{"formula": "wurtzite GaN", "sg": "P63mc", "case": "Mn on Ga's site next to interstitial Li, charge 0, spin 5/2, about Cs symmetry, nucleus: Ga with 4 N at 1.92 to 1.96 Å, 3.18 Å from the atom with the most spin, mean of 2 alike", "xc": "HSE06", "remark": "the isotropic part lacks core polarization", "smallest-magnitude principal value of the ⁶⁹Ga hyperfine tensor [MHz]": 6.14, "⁶⁹Ga A-tensor eigenvalue of intermediate magnitude [MHz]": 6.98, "largest-magnitude principal value of the ⁶⁹Ga hyperfine tensor [MHz]": 8.16}